DFT results

Formula  Case  Functional  Remark  Energy relative to Ab Bc stacking [meV per unit cell]  Interlayer distance between facing atomic planes [angstrom]
parallel bilayer of BN in Ab Ab stacking  εxx = εyy = +2%, atomic planes listed from the bottom, A/B/C for anions and a/b/c for cations  LDA  not checked against measurements  28.68  3.602